Calculated properties

Within r2SCAN, neutral V$_{\mathrm{Ag}}$ (next to 4 Ag and 8 Al) in Ag-Al compound Ag$_4$Al$_5$ [C2/m] (27-atom simulation cell, Ag-rich chemical potentials) is found to have a defect formation energy of 0.7 eV.
Within MACE-MPA-0 (machine-learned potential), Nb5Cr [Cmmm] is found to have an energy of formation of 0.0 eV/atom.
Within SevenNet-l3i5 (machine-learned potential), Zr3NiCu2Al3 [P-62m] (remark: without LO-TO splitting) is found to have a top optical phonon of 312 cm-1.
Neutral Rh$_{\mathrm{i}}$ in Mg-Ir-Rh-Sn compound Mg$_3$Ir$_2$RhSn$_3$ [P$\bar{6}$2m] (pure-element reservoirs, 27-atom supercell) was studied in rev-vdW-DF2 (remark: doubtful: it includes the strain energy of another functional's geometry), where its defect formation energy equals 2.2 eV.
the Pt-Ni-Ga compound PtNiGa [P$\bar{1}$] was studied in r2SCAN, where its calculated band gap equals 0.0 eV.
Within HSE06, neutral As$_{\mathrm{Mn}}$ (site 1 of 2) in LiMnAsO$_5$ [P$\bar{1}$] (supercell of 32 atoms) is found to have a calculated widest gap near the Fermi level of 1.045 eV, a calculated gap between filled and empty levels of 0.604 eV, a net spin moment of the cell of 4 μB and a largest spin moment on one atom of 3.330 μB.
Within rev-vdW-DF2, a (110)-oriented surface of Y-Pd-Au-In compound YPdAuIn [F$\bar{4}$3m] (t$_{film}$ = 9.6 Å) is found to have a work function of 3.9 eV.
Within rev-vdW-DF2, Zr$_2$Pt$_2$S$_6$TeSe [Cm] (remark: doubtful: it relaxed to a cell whose proportions differ from the given one's by over 8%) is found to have an energy of mixing from ZrPtS3Te and ZrPtS3Se in the P3m1 structure of -1.009 meV/atom.
Within rVV10, a (001)-oriented surface of Pd-Cu-Zn compound Pd$_3$CuZn [Cmcm] (t$_{film}$ = 8.1 Å) is found to have a work function of 5.1 eV.
Neutral V$_{\mathrm{O}}$ (site 4 of 8) in Ti$_3$SiO$_8$ [Pm] (pure-element reservoirs, 24-atom supercell) was studied in r2SCAN, where its defect formation energy equals 4.6 eV.
Ag substituting for Pd (6-fold site) in BaPd5 [P6/mmm] (1 in 30) was studied in HSE06, where its density of states within about 0.4 eV of the Fermi level equals 0.609 states/eV per atom.
Within HSE06, In$_{\mathrm{Cd}}$ (next to 4 Te) in Cd$_2$Zn$_3$S$_2$Te$_3$ [Cm] (on 1 of 6 sublattice sites) is found to have a calculated widest gap near the Fermi level of 0.866 eV and a calculated gap between filled and empty levels of 0.000 eV.
A two-dimensional (2D) nanosheet of HfSn$_3$S$_4$Se$_4$ [Cm] (1L) was studied in rVV10, where its calculated band gap equals 0.3 eV.
Within LDA+U, Y$_2$VAsO$_8$ [I$\bar{4}$m2] is found to have a volume of 13 Å³/atom.
The (101) surface of Zr4AuGe [P4/mcc] (4.2 Å film) was studied in SCAN+rVV10, where its calculated band gap equals 0.0 eV.
Within PBEsol, neutral V$_{\mathrm{Zr}}$ (11-fold site) in zirconium aluminum phosphide (Zr$_6$Al$_2$P) [P$\bar{6}$2m] (pure-element reservoirs, 27-atom supercell) is found to have a defect formation energy of 3.2 eV.
A (10$\bar{1}$0)-oriented surface of Zr-Ni-Sn compound ZrNi$_2$Sn [P6$_3$/mmc] (t$_{film}$ = 3.7 Å) was studied in r2SCAN, where its work function equals 3.6 eV.
Within LDA+U, barium strontium copper oxide (BaSrCu$_2$O$_8$) [P1] (remark: doubtful) is found to have a hole mass (harmonic mean over directions) of 2.670 m_e.
Within HSE06, a neutral Si vacancy (site 1 of 3) in La2Rh3GaSi4 [P-4m2] (30-atom cell) is found to have a density of states within about 0.4 eV of the Fermi level of 0.420 states/eV per atom.
Within r2SCAN, Ga4Al3In3P4Sb6 [Cm] is found to have a hole mass (harmonic mean over directions) of 0.163 m_e and an energy of mixing from Ga2Al3P2Sb3 and Ga2In3P2Sb3 in the R3m structure of -0.589 meV/atom.
calcium iron oxide (Ca$_3$FeO$_4$) [Pm$\bar{3}$m] was studied in PBEsol, where its density of states within about 0.4 eV of the Fermi level equals 0.391 states/eV per atom, its spin polarisation near the Fermi level equals -99.33 %, its shear modulus (Hill average) equals 80.59 GPa, its Young's modulus (Hill average) equals 200.2 GPa, its highest zone-centre vibration of the computed cell equals 418.4 cm⁻¹ and its largest spin moment on one atom equals 3.548 μB.
The (110) surface of Y4ScSe4 [I4/m] (12.3 Å film) was studied in r2SCAN, where its density of states within about 0.2 eV of the Fermi level equals 0.861 states/eV per atom.
Within r2SCAN, L10 TiIr is found to have a lattice constant a of 2.929 Å, a lattice constant c of 3.466 Å, a density of 13.41 g/cm³, a mean distance to the nearest neighbour of 2.700 Å and a mean distance from Ir to its 12 nearest neighbours of 2.777 Å. Measurements on it find a = 2.915, c = 3.468 Å (tetragonally distorted CsCl type).
A thin film exposing the (100) face of scandium titanium arsenide (Sc$_4$TiAs$_5$) (t$_{film}$ ≈ 8 Å, surface ∥ parent {310}_cubic, outermost Sc → Mg) was studied in HSE12s, where its work function equals 4.8 eV.
Nb$_{\mathrm{Ta}}$ (site 2 of 2) in Ta-Mo compound Ta$_3$Mo$_8$ [C2/m] (on 1 of 9 sublattice sites) was studied in r2SCAN+rVV10 (remark: doubtful: it includes the strain energy of another functional's geometry), where its substitution energy equals 0.2 eV.
Within TM, the Co-Ag-Cu compound Co$_3$Ag$_4$Cu$_5$ [P3m1] is found to have a density of states within about 0.4 eV of the Fermi level of 0.530 states/eV per atom, a spin polarisation near the Fermi level of -43.23 % and a largest spin moment on one atom of 1.811 μB.
Within LDA, a (010)-oriented surface of strontium nickel fluoride (SrNiF$_4$) [Cmc2$_1$] (t$_{film}$ = 21.5 Å) (remark: not the ground state) is found to have a net moment of 0.3 μB/atom.
A (10$\bar{1}$0)-oriented surface of Gd-Pd-Tl compound GdPdTl [P$\bar{6}$2m] (t$_{film}$ = 13.3 Å) was studied in HSE06, where its calculated band gap equals 0.0 eV.
Within PET-MAD-S 1.6 (machine-learned potential), neutral Zr$_{\mathrm{Nb}}$ in zirconium niobium aluminum carbide (Zr$_3$NbAl$_2$C$_2$) [P3m1] (pure-element reservoirs, 32-atom supercell) is found to have a defect formation energy of -0.5 eV.
A (11$\bar{2}$0)-oriented surface of barium gadolinium oxide (BaGdO$_2$) [R$\bar{3}$m] (t$_{film}$ = 3.5 Å) was studied in PBEsol, where its work function equals 2.7 eV.
Within PET-OMat-S (machine-learned potential), Hf$_{\mathrm{Ti}}$ in Ti-Fe-Pd compound Ti$_2$FePd$_9$ [P4/mmm] (on 1 of 8 sublattice sites) is found to have a substitution energy of -0.9 eV.
Within BEEF-vdW, barium silver copper sulfide (BaAgCuS$_2$) [Cmme] (remark: doubtful) is found to have a mean electron mass of 0.82 m_e.